First-principles data

amorphous SiO2 (4.1 OH/nm²), etch step (*O)SiF3 + H2O(g) → *OH + SiF3(OH)(g) (H2O breaking the last Si-O back bond; once the site has reacted with 1 HF), Si site with initial d(Si–F) = 1.56, 1.57, 1.57 Å and d(Si–O) = 1.59 Å, 1.45 nm² supercell / r2SCAN+rVV10 (remark: this method missed its lab check on barriers; a higher saddle may lie on the way; one patch of a glass that a learned potential made; one site of one small amorphous model; the surface is metastable, as it has a lower form) / Ea from the adsorbed state: 1.19 eV / ΔETS (relative to the separated reactants): 0.38 eV / barrier for the reverse step, starting from the adsorbed products: 1.01 eV
clean Si(001)-2x1, rebonded SB-stepped, reaction Si2H6(g) → Si2H5* + H* (dissociative adsorption) at two neighbouring rebonded atoms at a step's foot (bare Si and bare Si), in-plane supercell area 4.73 nm² / rev-vdW-DF2//r2SCAN+rVV10 (remark: r2SCAN+rVV10 missed its lab check on barriers; other bonds change too; the steps were kept buckled, though a level form with spins is lower in some methods) / Ea from the adsorbed state: 0.21 eV / ΔE‡_overall, largest rise from any state to a subsequent one: 0.21 eV
Si0.5Ge0.5(100)-(2×1) with one F per dimer atom, etch step (*Ge)2(*SiF)GeF + F(g) → (*Ge)(*SiF)GeF2 + *Ge• (F• breaking the Ge-Ge back bond), 1.22 nm² slab cell / r2SCAN+rVV10 (remark: this method missed its lab check on barriers; no saddle was found; one random arrangement of the alloy; semilocal DFT tends to lower or remove radicals' barriers) / Ea from the initial state of the path: 0.00 eV
bare amorphous HfO2, etch step CH3Cl(g) → CH3 (on 1 O) + Cl (on 1 Hf) (CH3Cl breaking its C-Cl bond), 1.19 nm² cell / HSE06-D3(BJ)//r2SCAN+rVV10 (remark: not checked against measurements; one patch of a glass that a learned potential made) / Ea from the adsorbed state: 1.50 eV / ΔETS (relative to the separated reactants): 0.43 eV / backward reaction barrier: 2.29 eV
bare cubic TaN(100), distorted, reaction MoO2Cl2 → MoO2Cl* + Cl*, in-plane cell area 1.54 nm² / RPBE//r2SCAN+rVV10 (remark: r2SCAN+rVV10 missed its lab check on barriers; a higher saddle may lie on the way; a structure isn't fully relaxed; its electronic state is in doubt; the ideal slab's distortion is peculiar to this cell; the saddle may be that of another motion) / activation barrier relative to the adsorbed state: 0.90 eV / saddle-point energy relative to the isolated reactants: -3.13 eV
amorphous Si3N4 surface with 4.3 F atoms and 4.3 NH groups per nm², reaction RuO4 → RuO3* + O* (with further changes of bonds, opening one of the surface's Si-N bonds), in-plane cell area 1.16 nm² / rev-vdW-DF2//r2SCAN+rVV10 (remark: r2SCAN+rVV10 missed its lab check on barriers; a higher saddle may lie on the way; an unconfirmed saddle; its edge-sharing tetrahedra may be unusually reactive; one patch of a glass that a learned potential made; the slab has a lower form) / activation barrier relative to the adsorbed state: 0.94 eV / saddle-point energy relative to the isolated reactants: 0.47 eV
AlN(0001) with adsorbed H, reaction GeH4(g) + H* → GeH3* + H2(g) (exchange with a surface group; the molecule's H atom bonds to the surface group's H atom, and the rest of the molecule stays on the surface) at a surface Al atom, θ(H) = 3/4, in-plane cell area 1.00 nm² / rev-vdW-DF2//r2SCAN+rVV10 (remark: not checked against measurements) / Ea from the adsorbed state: 0.94 eV / energy of the transition state above the separated reactants: 0.05 eV / ΔE‡_rev (adsorbed products): 1.16 eV
W(110)-(2×1)-O (0.5 ML, threefold hollow sites), reaction SiMe3(NMe2) → C5H14NSi* + H* (by C-H scission, on the surface's metal atoms; SiMe3(NMe2) = (dimethylamino)trimethylsilane), in-plane cell area 1.13 nm² / rev-vdW-DF2//r2SCAN+rVV10 (remark: r2SCAN+rVV10 missed its lab check on barriers; a lower path may exist) / activation barrier relative to the adsorbed state: 0.31 eV / saddle-point energy relative to the isolated reactants: -0.40 eV